With RPBE//rev-vdW-DF2, we obtain for the loss of one H atom from adsorbed Ti(NH2)I4 to the N/Ti-terminated TiN(100) surface, leaving Ti(NH)I4* and H* a forward barrier Ea,fwd, referenced to the adsorbed reactant of 1.29 eV. With RPBE//rev-vdW-DF2, we obtain for CH3CH* → CH2CH* + H* on Ir(111) a forward barrier Ea,fwd, referenced to the adsorbed reactant of 0.46 eV. Calculations on splitting of chemisorbed SiClI2 into adsorbed SiClI and an iodine adatom on Si-terminated C54-type TiSi2(111) with rev-vdW-DF2 (remark: this method missed its lab check) yield a forward barrier Ea,fwd, referenced to the adsorbed reactant of 0.11 eV. Calculations on PH3* -> PH2* + H* on PtSi(011) with Si termination, in the b < a < c setting with optB88-vdW//rev-vdW-DF2 (remark: the same calculation in rev-vdW-DF2 missed its lab check) yield a forward barrier Ea,fwd, referenced to the adsorbed reactant of 0.41 eV and a transition-state energy referenced to the vapor-phase reactant of -0.34 eV. Calculations on the reaction Al(CH3CH(CH3)O)* → Al* + CH3CH(CH3)O* on Al-terminated γ-TiAl(110) with rev-vdW-DF2 (remark: this method missed its lab check; the saddle has no imaginary mode on a rigid slab) yield a forward barrier Ea,fwd, referenced to the adsorbed reactant of 0.72 eV. With optB88-vdW//rev-vdW-DF2, we obtain for the conversion of cyclic BBB to open-chain BBB (both adsorbed) on Mo(321) (remark: the same calculation in rev-vdW-DF2 missed its lab check) a forward barrier Ea,fwd, referenced to the adsorbed reactant of 0.20 eV. Calculations on CH3C(O)NCH2* → CH3C(O)NCH* + H* on Cu(111) with optB88-vdW//rev-vdW-DF2 (remark: the same calculation in rev-vdW-DF2 missed its lab check) yield a forward barrier Ea,fwd, referenced to the adsorbed reactant of 1.38 eV and a transition-state energy referenced to the vapor-phase reactant of 0.06 eV. With optB88-vdW//rev-vdW-DF2, we obtain for the elementary step CH3CC* + * → CH3C* + C* on Rh(111) (remark: the same calculation in rev-vdW-DF2 missed its lab check) a forward barrier Ea,fwd, referenced to the adsorbed reactant of 0.70 eV. With RPBE//rev-vdW-DF2, we obtain for CHC(CH)O* → CHC(C)O* + H* on Ru(10-15) a forward barrier Ea,fwd, referenced to the adsorbed reactant of 0.54 eV. Calculations on the reaction SiF2CH3* → SiFCH3* + F* on Si-terminated TaSi2(10-12) with r²SCAN+rVV10//rev-vdW-DF2 (remark: the same calculation in rev-vdW-DF2 missed its lab check; the saddle has no imaginary mode on a rigid slab; the top lies below the separated reactants or products) yield a forward barrier Ea,fwd, referenced to the adsorbed reactant of 0.18 eV. Calculations on CH3CH(CH3)NC(CH3)(O)NCH(CH3)CH3* → CH3CH(CH3)NC(CH3)(O)NC(CH3)CH3* + H* on Co(0001) with r²SCAN+rVV10//rev-vdW-DF2 (remark: the same calculation in rev-vdW-DF2 missed its lab check) yield a forward barrier Ea,fwd, referenced to the adsorbed reactant of 0.48 eV. With RPBE//rev-vdW-DF2, we obtain for surface decomposition of Hf(NH2)* to Hf* + NH2* on the mixed Hf/N termination of HfN(100) (remark: the program warned about an electronic state) a forward barrier Ea,fwd, referenced to the adsorbed reactant of 1.18 eV. With RPBE//rev-vdW-DF2, we obtain for the reaction Ni(NO)* → Ni* + NO* on Al/Ni-terminated NiAl(110) (remark: an earlier saddle may be higher) a forward barrier Ea,fwd, referenced to the adsorbed reactant of 1.15 eV. Calculations on OSiO(ads) → SiO(ads) + O(ads) on Si-terminated tetragonal MoSi2(112) with optB88-vdW//rev-vdW-DF2 (remark: the same calculation in rev-vdW-DF2 missed its lab check; the surface itself rearranges) yield a forward barrier Ea,fwd, referenced to the adsorbed reactant of 1.02 eV. With RPBE//rev-vdW-DF2, we obtain for dissociation of adsorbed SiClI2 into SiClI* and I* on Si-terminated Mo3Si(110) a forward barrier Ea,fwd, referenced to the adsorbed reactant of 0.21 eV. Calculations on the loss of one F atom from adsorbed RhF4 to the Al/Rh-terminated RhAl(110) surface, leaving RhF3* and F* with r²SCAN+rVV10//rev-vdW-DF2 (remark: the same calculation in rev-vdW-DF2 missed its lab check; further bonds break past the saddle; the top lies below the separated reactants or products) yield a forward barrier Ea,fwd, referenced to the adsorbed reactant of 0.35 eV. With r²SCAN+rVV10//rev-vdW-DF2, we obtain for the reaction Mo(N(CH3)2)3(NH)* → Mo(N(CH3)2)3N* + H* on Mo/N-terminated β-Mo2N(001) (remark: the same calculation in rev-vdW-DF2 missed its lab check) a forward barrier Ea,fwd, referenced to the adsorbed reactant of 1.01 eV. Calculations on dissociation of adsorbed HCHO into CH2* and O* on Al-terminated Al3Ta(110) with rev-vdW-DF2 (remark: this method missed its lab check) yield a forward barrier Ea,fwd, referenced to the adsorbed reactant of 0.25 eV and a transition-state energy referenced to the vapor-phase reactant of -1.37 eV. Calculations on dissociation of adsorbed COH into CO* and H* on Si-terminated NiSi2(111) with RPBE//rev-vdW-DF2 yield a forward barrier Ea,fwd, referenced to the adsorbed reactant of 0.57 eV. Calculations on SiBr2I* dissociation to SiBrI* + Br* over Si-terminated HfSi(210) (lattice constants b < c < a) with RPBE//rev-vdW-DF2 yield a forward barrier Ea,fwd, referenced to the adsorbed reactant of 0.08 eV. With r²SCAN+rVV10//rev-vdW-DF2, we obtain for the reaction CoCp(CO)* → Co(Cp)* + CO* on Si-terminated CoSi2(111) (remark: the same calculation in rev-vdW-DF2 missed its lab check) a forward barrier Ea,fwd, referenced to the adsorbed reactant of 0.49 eV. With r²SCAN+rVV10//rev-vdW-DF2, we obtain for dissociation of adsorbed HCN into CH* and N* on Si-terminated Mo5Si3(110) (remark: the same calculation in rev-vdW-DF2 missed its lab check) a forward barrier Ea,fwd, referenced to the adsorbed reactant of 0.88 eV and a transition-state energy referenced to the vapor-phase reactant of -0.89 eV. With optB88-vdW//rev-vdW-DF2, we obtain for SiIN(CH3)2* → N(CH3)2* + SiI* on the Si-terminated ZrSi2(021) surface (c < a < b) (remark: the same calculation in rev-vdW-DF2 missed its lab check) a forward barrier Ea,fwd, referenced to the adsorbed reactant of 0.43 eV. Calculations on the reaction AlI* → Al* + I* on Al-terminated θ-CuAl2(001) with rev-vdW-DF2 (remark: this method missed its lab check) yield a forward barrier Ea,fwd, referenced to the adsorbed reactant of 0.07 eV and a transition-state energy referenced to the vapor-phase reactant of -1.85 eV.